Calculated properties

crystal	space group	method	correlation energy contribution to cohesion [eV/atom]
PbGe2O6	P-31m, trigonal	derived from AFQMC on cohesion (with the RPA's size correction)	2.29
MgMoO4	F-43m, cubic	derived from AFQMC on cohesion (with the RPA's size correction)	2.60
CuGa2AsSe2	I-4m2, tetragonal	derived from AFQMC on cohesion (with the RPA's size correction)	1.64
Ag2CuAsS4	I-42m, tetragonal	derived from AFQMC on cohesion (with the RPA's size correction)	1.89